With PBEsol ΔSCF on r2SCAN geometries, we obtain for a Ti atom (bonded to 1 O at 1.96 Å and 5 N at 2.07 to 2.16 Å; 2.0 Å from the defect's centre; in the electrode's outer plane) at an O vacancy (2.0 Å into the monoclinic HfO2(010) from the electrode's outer plane) in a stack of O-enriched TiN(001)/monoclinic HfO2(010)/TiN(001) heterostructure (O excess of 3.7 nm⁻²) (remark: atoms' shifts narrowly missed their lab check; one small model of the interface; includes a wider rearrangement of the stack; atoms move off their sites; the defect has rebonded away from its first site) a core-level Ti 2p3/2 binding energy (from the Fermi level, calibrated to one measured line) of 455.88 eV, a core-level Ti 2p binding-energy shift (relative to the mean line inside the electrode without the defect) of 0.45 eV, an initial-state part of the Ti 2p shift (relative to the mean line inside the electrode without the defect) of 0.41 eV and a final-state (screening) part of the Ti 2p shift (relative to the mean line inside the electrode without the defect) of 0.04 eV. Calculations on a surface Ti atom (bonded to 8 Si; 0.1 Å below the surface's top heavy atom; one of 8 alike) of pristine C54 TiSi2(001) with r2SCAN ΔSCF on r2SCAN+rVV10 geometries (remark: its lab check passed, but had no case like this; the thin slab distorts; the surface is metastable, as it has a lower form; its calibration, in a metal, may not carry over) yield a core-level Ti 2p3/2 binding energy (from the Fermi level, calibrated to one measured line) of 453.74 eV. With r2SCAN ΔSCF on r2SCAN+rVV10 geometries, we obtain for a surface Ti atom (bonded to 5 N, and to O of the adsorbate; 0.1 Å below the adsorbate-free surface's top heavy atom; one of 2 alike) beside reacted hexafluoroacetylacetone (enol) (split into C5H2F5O2 (on Ti) and F (on Ti)) on clean TiN(100) slab (coverage 0.86 × 10¹⁴ cm⁻²) (remark: its lab check passed, but had no case like this; its calibration, in a metal, may not carry over; other products may be lower) a core-level Ti 2p3/2 binding energy (from the Fermi level, calibrated to one measured line) of 454.91 eV. With HSE06 ΔSCF on r2SCAN+rVV10 geometries, we obtain for a surface Ti atom (bonded to 6 O; 1.5 Å below the adsorbate-free surface's top heavy atom) beside the adsorbed product of the step O-H* + TiCl4 → O-TiCl3* + HCl on hydroxylated anatase TiO2(001) slab with 4.7 terminally bound OH per nm² of surface (coverage 0.78 × 10¹⁴ cm⁻²) (remark: its lab check passed, but had no case like this; the real surface's full reconstruction is left out; its calibration, in a metal, may not carry over; the product may have lower forms; less sure, as electrons probably drifted into a level that the hole pulls down; less sure for a transition metal in a compound) a core-level Ti 2p3/2 binding energy (from the vacuum level of the adsorbate-free surface, calibrated to one measured line) of 463.78 eV. Calculations on a Ti atom (bonded to 5 N at 2.03 to 2.19 Å and 1 O at 2.18 Å; in the electrode's outer plane) in a stack of a-Al2O3 between two TiN(001) contacts with PBEsol ΔSCF on r2SCAN geometries (remark: atoms' shifts narrowly missed their lab check; one small model of the interface; the stack has a lower, rebuilt form) yield a core-level Ti 2p3/2 binding energy (from the Fermi level, calibrated to one measured line) of 455.76 eV, a core-level Ti 2p binding-energy shift (relative to the mean line inside the electrode) of 0.15 eV, an initial-state part of the Ti 2p shift (relative to the mean line inside the electrode) of 0.23 eV and a final-state (screening) part of the Ti 2p shift (relative to the mean line inside the electrode) of -0.08 eV. With LAK ΔSCF on r2SCAN geometries, we obtain for a Ti atom (bonded to 1 O at 1.99 Å, 1 C at 2.08 Å, 3 Al at 2.97 to 3.18 Å and 2 Hf at 2.99 to 3.16 Å; in the electrode's outer plane) in a stack of a-HfO2 between two Ti3AlC(001) contacts (remark: atoms' shifts narrowly missed their lab check; one small model of the interface; the stack's own moments are left out) a core-level Ti 2p3/2 binding energy (from the Fermi level, calibrated to one measured line) of 454.32 eV and a core-level Ti 2p binding-energy shift (relative to the mean line inside the electrode) of 0.15 eV. Calculations on an added Ti atom (bonded to 6 O at 1.88 to 2.11 Å; 3.1 Å into the monoclinic ZrO2(010) from the electrode's outer plane) at Ti on Zr's site (3.0 Å into the monoclinic ZrO2(010) from the electrode's outer plane) in a stack of monoclinic ZrO2(010) between TiN(001) electrodes with 5.5 more O per nm² with r2SCAN ΔSCF (remark: atoms' shifts narrowly missed their lab check; one small model of the interface; a final state screened by an electron from the metal, up to 1 eV under the poorly screened one) yield a core-level Ti 2p3/2 binding energy (from the Fermi level, calibrated to one measured line) of 456.84 eV and a core-level Ti 2p binding-energy shift (relative to the mean line inside the electrode without the defect) of 1.79 eV. Calculations on a Ti atom (bonded to 4 N, and to O of the surface) of intact adsorbed Ti(NMe2)4 on bare amorphous InGaZnO4 (coverage 0.86 per nm²) with HSE06 ΔSCF on r2SCAN+rVV10 geometries (remark: its lab check passed, but had no case like this; one small patch, and a learned potential made the glass; its calibration, in a metal, may not carry over; at best metastable, as a reacted form is lower; less sure for a transition metal in a compound) yield a core-level Ti 2p3/2 binding energy (from the vacuum level of the adsorbate-free surface, calibrated to one measured line) of 462.17 eV. With LAK ΔSCF on r2SCAN geometries, we obtain for a Ti atom (bonded to 3 N at 2.05 to 2.10 Å, 2 O at 2.27 to 2.32 Å and 1 Zr at 3.53 Å; in the electrode's outer plane that the polarization points towards) in a stack of TiN(111)/orthorhombic Hf0.5Zr0.5O2/TiN(111) stack (remark: atoms' shifts narrowly missed their lab check; one small model of the interface; the stack's own moments are left out) a core-level Ti 2p3/2 binding energy (from the Fermi level, calibrated to one measured line) of 454.48 eV and a core-level Ti 2p binding-energy shift (relative to the mean line inside the electrode) of -0.51 eV. With r2SCAN ΔSCF, we obtain for a Ti atom (bonded to 6 N at 2.11 to 2.14 Å; 4.3 Å into the electrode from the electrode's outer plane) in a stack of TiN(001)/amorphous Ta2O5/TiN(001) with an excess of 5.2 O atoms nm⁻² (remark: atoms' shifts narrowly missed their lab check; one small model of the interface) a core-level Ti 2p3/2 binding energy (from the Fermi level, calibrated to one measured line) of 455.04 eV and a core-level Ti 2p binding-energy shift (relative to the mean line inside the electrode) of -0.01 eV. Calculations on a Ti atom (in Cl3Ti; bonded to 3 Cl, and to 2 O and Ru of the surface) of reacted TiCl4 (split into Cl3Ti (on O and Ru) and Cl (on Ru)) on (0001) face of ruthenium with 25% of its hcp hollows filled by oxygen in a 2×2 superstructure (coverage 0.99 × 10¹⁴ cm⁻²) with r2SCAN ΔSCF on r2SCAN+rVV10 geometries (remark: its lab check passed, but had no case like this; its calibration, in a metal, may not carry over; other products may be lower; less sure for a transition metal in a compound) yield a core-level Ti 2p3/2 binding energy (from the Fermi level, calibrated to one measured line) of 455.60 eV. Calculations on a Ti atom (bonded to 4 N) of gaseous tetrakis(diethylamido)titanium (Ti(NEt2)4) (in the isolated-molecule limit) with PBEsol ΔSCF on r2SCAN+rVV10 geometries (remark: its calibration, in a metal, may not carry over; less sure for a transition metal in a compound) yield a core-level Ti 2p3/2 binding energy (from the vacuum level, calibrated to one measured line) of 460.13 eV.